formula & space group & system & functional & remark & result \\
\hline
reaction Mo(CH2CHCH2)Cp(CO)2* → MoCp(CO)2* + CH2CHCH2* on Mo(110) precovered with 11.4 O per nm² & - & 1.75 nm² cell & RPBE//rev-vdW-DF2 & the layer rearranges into a higher form than its reference, and a lower one may exist; the layer has a lower arrangement that the search missed; the reactant is unbound in this method, so this means little & activation energy from the adsorbed reactant 0.45 eV \\
an N vacancy with added 2 H near the interface of Si3N4 on Si(001) & - & 0.3 Å into the amorphous Si3N4 from interface 1 & HSE06 & one site in one model; one charge is only metastable; the passivant doesn't stay bonded at the defect; this method missed its lab check & energy of the +3/+2 charge transition level above the valence-band maximum of silicon -0.07 eV; energy of the +2/+1 charge transition level above the valence-band maximum of silicon -1.08 eV \\
c-BN & - & (C_N + V_N) complex, charge +1, spin 1/2, about Cs symmetry, nucleus: B with 3 N at 1.48 to 1.49 Å, 2.92 Å from the atom with the most spin, mean of 2 alike & DD-PBE0 on HSE06 geometries & - & isotropic hyperfine parameter a for ¹¹B 15.9 MHz; ¹¹B anisotropic hyperfine constant b (A∥ = a + 2b) 10.4 MHz; ¹¹B nuclear quadrupole coupling eQV_zz/h 3.57 MHz; N↑ − N↓ in the atom's Voronoi cell 0.183 electrons \\
hydroxylated α-Al2O3(0001), with 15.3 bridging OH per nm² & - & band of the symmetric C-H stretch of CH2 bonded to C and Ru (2 modes per cell) at the reacting site after the step Ru(dmbd)(CO)3 → Ru(dmbd)(CO)2* + CO (dmbd = 2,3-dimethylbutadiene), 1.4 nm² cell & rev-vdW-DF2 & the product may have lower forms & average interatomic distance in the bonds that stretch 1.097 Å \\
amorphous In-Ga oxide (In:Ga = 1:2) & - & Ga atom (bonded to 5 O; 3.36 Å from the defect) (the lower in coupling of 2 such) at an O vacancy holding one H (charge -1; as H on metal; the missing O was bonded to 2 In and 2 Ga; nearest metals In at 1.8 Å, Ga at 2.0 Å, In at 2.1 Å, Ga at 2.5 Å and Ga at 3.7 Å) & r2SCAN & such values missed their lab check; a learned potential made the glass; metals trap two of the electrons, and in HSE06 such forms are almost never as stable as charge +1 & ⁷¹Ga NMR quadrupolar coupling parameter C_Q -14.4 MHz; quadrupolar asymmetry parameter η_Q 0.50 \\
clean (111) surface of palladium & - & Ru atom (bonded to 7 C, and to 3 Pd of the surface) of intact adsorbed Ru(EtCp)2, coverage 0.95 per nm² & r2SCAN ΔSCF on r2SCAN+rVV10 geometries & not checked against measurements; partly dissociated, with a bond stretched by over 18%; less sure for a transition metal in a compound & core-level Ru 3d5/2 binding-energy shift (relative to Ru bonded to 10 C in gaseous Ru(EtCp)2, after adding the adsorbate-free surface's work function) -0.40 eV; initial-state part of the Ru 3d5/2 shift (relative to Ru bonded to 10 C in gaseous Ru(EtCp)2, after adding the adsorbate-free surface's work function) 2.47 eV; final-state (screening) part of the Ru 3d5/2 shift (relative to Ru bonded to 10 C in gaseous Ru(EtCp)2, after adding the adsorbate-free surface's work function) -2.87 eV \\
isolated Ga adatom on clean β-Si3N4(0001) & - & - & HSE06+D3(BJ)//r2SCAN+rVV10 & the same calculation in r2SCAN+rVV10 missed its lab check on metal adatoms; the adatom is metastable, as it's lower once it enters or rearranges the surface; the surface is metastable, as it has a lower form & adatom binding energy relative to the free atom (negative = bound) -3.194 eV \\
aqueous Si-Si bond cleavage of SiH-Si by HF2⁻ plus NH4⁺, ten-atom silicon cage capped with H, corner site, as on the (111) face (cluster model) & - & 3 further explicit waters, etchant at 1 mol/L, its parts already together, associative path & PBE0-D3(BJ)/SMD//B3LYP-D4 & this method missed its lab check; rough, as its top isn't a saddle & activation free energy at 25 °C (largest rise from the reactants or any earlier minimum) 125.2 kJ mol⁻¹; log10 of the per-bond transition state theory rate in s⁻¹ at 25 °C with 1 M preformed etchant complex -9.1 \\
gaseous NbF5(NCMe) & - & name: (acetonitrile)pentafluoroniobium & binary-encounter-Bethe (BEB) theory on Hartree-Fock orbitals with an ωB97M-V threshold & not checked against measurements; its ionization threshold is unsure & total electron ionization (EI) cross-section maximum 13.1 Å²; position of the maximum in the electron ionisation cross-section 111 eV \\
α-quartz SiO2 & P3221 & (Ge_Si + Cu_i) complex, charge 0, spin 1/2, about C1 symmetry & PBEsol on HSE06 geometries & this charge is never the stable one & spin population summed over all Cu atoms 0.31 electrons; spin population summed over all Ge atoms 0.22 electrons; spin population summed over all O atoms 0.45 electrons; spin population summed over all Si atoms 0.02 electrons \\
wurtzite GaN & P63mc & (As_N + B_Ga) complex, charge +1, spin 1/2, about Cs symmetry, nucleus: Ga with 4 N at 1.93 to 2.01 Å, 4.77 Å from the atom with the most spin, mean of 2 alike & r2SCAN on HSE06 geometries & the isotropic part lacks core polarization; in a test radical the isotropic part was over 25% off the all-electron value & ⁶⁹Ga isotropic hyperfine coupling 12.6 MHz; anisotropic part (A∥ − a_iso)/2 of the ⁶⁹Ga hyperfine interaction 7.23 MHz \\
O vacancy decorated with NH near the interface of amorphous Al2O3 on amorphous In3GaZn2O8 & - & 0.4 Å into the amorphous In3GaZn2O8 from interface 1 & r2SCAN & one site in one model; the passivant doesn't stay bonded at the defect; this method missed its lab check & N–H interatomic distance, q = +6 1.037 Å; harmonic N-H stretch frequency at charge +6 3230 cm-1; fundamental N-H stretch frequency (anharmonic), charge state +6 3055 cm-1; harmonic ν(N-D) at q = +6 2360 cm-1; anharmonic ν(N-D), q = +6 2266 cm-1 \\